Calculated properties

IrCo3Ti2 (space group R-3m, No. 166) | DFT (r2SCAN) | density of states N(E) averaged over approximately EF ± 0.4 eV 1.340 states/eV per atom
Co5Ni3Si4 (space group Pm), Sb substituting for Si (site 4 of 4), 1 in 8 | r²SCAN+rVV10 | density of states N(E) averaged over approximately EF ± 0.4 eV 0.760 states/eV per atom
Nb5SrO8 (space group P4/m, No. 83), zirconium replacing niobium (ZrNb) (4-fold site), substituted fraction x = 1/10 | DFT (r2SCAN) (remark: doubtful: the average over energy may be far from the value at the Fermi level itself, and can even change the other way) | density of states N(E) averaged over approximately EF ± 0.4 eV 0.198 states/eV per atom
CaIn3 (space group P63/mmc), neutral Ca-on-In antisite, 24-atom cell | DFT (r2SCAN) | density of states N(E) averaged over approximately EF ± 0.4 eV 0.486 states/eV per atom
SnHf4C2As (space group P-6m2, No. 187), neutral native tin interstitial (Sn_i), 32 atoms per supercell | DFT (r2SCAN) (remark: doubtful: the average over energy may be far from the value at the Fermi level itself, and can even change the other way) | density of states N(E) averaged over approximately EF ± 0.4 eV 0.329 states/eV per atom
Sr3Ta2TiO9 (space group P-3m1) | DFT (PBEsol) | density of states N(E) averaged over approximately EF ± 0.4 eV 0.215 states/eV per atom | VRH shear modulus G 97.83 GPa | VRH Young's modulus 250.0 GPa | C11 310.6 GPa | C12 114.7 GPa | C13 137.2 GPa
SnCu5As (space group P4/mmm, No. 123), phosphorus replacing arsenic (PAs), substituted fraction x = 1/4 | DFT-LDA | density of states N(E) averaged over approximately EF ± 0.4 eV 0.268 states/eV per atom
Sc3Cu2Ga3 (space group Cmcm), Hf substituting for Sc (next to 4 Cu, 7 Ga and 4 Sc), 1 in 18 | vdW-DF-cx | density of states N(E) averaged over approximately EF ± 0.4 eV 0.655 states/eV per atom
TiTa2C2Si (space group I4mm, No. 107), neutral tantalum monovacancy (VTa) (5-fold site), 30 atoms per supercell | SCAN+rVV10 | density of states N(E) averaged over approximately EF ± 0.4 eV 0.354 states/eV per atom
FeB-type titanium monoboride, aluminum replacing boron (AlB), substituted fraction x = 1/16 | N12 | density of states N(E) averaged over approximately EF ± 0.4 eV 0.577 states/eV per atom
TaZrSe2Te2 (space group P-3m1, No. 164), neutral tantalum antisite on the tellurium site (TaTe), 24 atoms per supercell | HSE06+D3(BJ) | density of states N(E) averaged over approximately EF ± 0.4 eV 0.348 states/eV per atom
PtIn5 (space group I4/mcm) | r²SCAN+SOC (remark: doubtful) | density of states N(E) averaged over approximately EF ± 0.4 eV 0.221 states/eV per atom
Sc4YMgSe8 (space group R3m, No. 160), chlorine replacing selenium (ClSe) (next to 1 Mg and 3 Sc), substituted fraction x = 1/16 | DFT (r2SCAN) | density of states N(E) averaged over approximately EF ± 0.4 eV 0.559 states/eV per atom
palladium silicide (space group P31m, No. 157) | revTPSS | density of states N(E) averaged over approximately EF ± 0.4 eV 0.225 states/eV per atom
1T-platinum ditelluride, germanium replacing platinum (GePt), substituted fraction x = 1/9 | DFT (PBEsol) | density of states N(E) averaged over approximately EF ± 0.4 eV 0.381 states/eV per atom
HfPd2Ag (space group P4/mmm) | DFT (PBEsol) | density of states N(E) averaged over approximately EF ± 0.4 eV 0.346 states/eV per atom
Al4Au3IrLa2 (space group P-4m2, No. 115), neutral aluminum antisite on the gold site (AlAu) (5-fold site), 30 atoms per supercell | TM | density of states N(E) averaged over approximately EF ± 0.4 eV 0.560 states/eV per atom
Sr3PdSn3Bi2 (space group P31m) | MS1 | density of states N(E) averaged over approximately EF ± 0.4 eV 0.461 states/eV per atom
Ga3Zn7 (space group P-1, No. 2), neutral zinc antisite on the gallium site (ZnGa) (10-fold site), 30 atoms per supercell | DFT (r2SCAN) | density of states N(E) averaged over approximately EF ± 0.4 eV 0.231 states/eV per atom
BaMgZn2Al2 (space group P-3m1), neutral Mg vacancy, 24-atom cell | hybrid DFT (HSE06) | density of states N(E) averaged over approximately EF ± 0.4 eV 0.389 states/eV per atom
ZrTi2CrN4 (space group P4/mmm, No. 123), neutral nitrogen monovacancy (VN) (next to 4 Ti and 2 Zr), 32 atoms per supercell | DFT (PBEsol) | density of states N(E) averaged over approximately EF ± 0.4 eV 0.420 states/eV per atom | spin polarization P close to the Fermi level 5.54 % | largest atomic spin magnetic moment 2.327 Bohr magnetons
RhIrY2 (space group Fm-3m, No. 225), gold replacing iridium (AuIr), substituted fraction x = 1/8 | DFT (PBEsol) | density of states N(E) averaged over approximately EF ± 0.4 eV 0.432 states/eV per atom
Fe2ScGeC (space group Cmcm, No. 63) | rev-vdW-DF2 | density of states N(E) averaged over approximately EF ± 0.4 eV 0.772 states/eV per atom | spin polarization P close to the Fermi level -34.70 % | largest atomic spin magnetic moment 0.747 Bohr magnetons
Hf3C2Si (space group P63/mmc), neutral Si vacancy, 36-atom cell | BEEF-vdW | density of states N(E) averaged over approximately EF ± 0.4 eV 0.283 states/eV per atom
TiNiAs (space group Pnma) | DFT (PBEsol) | density of states N(E) averaged over approximately EF ± 0.4 eV 0.713 states/eV per atom
TiS (space group P63/mmc) | hybrid DFT (HSE06) | density of states N(E) averaged over approximately EF ± 0.4 eV 0.412 states/eV per atom
MnCu6O8 (space group I4/mmm, No. 139), bismuth replacing copper (BiCu), substituted fraction x = 1/12 | DFT (PBEsol) | density of states N(E) averaged over approximately EF ± 0.4 eV 0.419 states/eV per atom | spin polarization P close to the Fermi level 13.08 % | total magnetization of the cell 5.942 Bohr magnetons
V3Fe3Al2 (space group R3m), neutral V-on-Al antisite (next to 7 Fe and 7 V), 32-atom cell | r²SCAN+rVV10 (remark: doubtful) | density of states N(E) averaged over approximately EF ± 0.4 eV 0.442 states/eV per atom | spin polarization P close to the Fermi level -30.15 % | total magnetization of the cell 10.05 Bohr magnetons | largest atomic spin magnetic moment 1.707 Bohr magnetons
Al2Ir3Mn (space group P-3m1, No. 164), gallium replacing aluminum (GaAl), substituted fraction x = 1/12 | DFT (r2SCAN) | density of states N(E) averaged over approximately EF ± 0.4 eV 0.307 states/eV per atom | spin polarization P close to the Fermi level 58.19 % | total magnetization of the cell 25.17 Bohr magnetons | largest atomic spin magnetic moment 3.808 Bohr magnetons
Rh2MgSi (space group Fm-3m, No. 225) | DFT (r2SCAN) | density of states N(E) averaged over approximately EF ± 0.4 eV 0.343 states/eV per atom
rhodium (space group Fm-3m, No. 225) | hybrid DFT (HSE06) | density of states N(E) averaged over approximately EF ± 0.4 eV 0.955 states/eV per atom
MoTaS3Se (space group P-3m1, No. 164) | rVV10 | density of states N(E) averaged over approximately EF ± 0.4 eV 0.343 states/eV per atom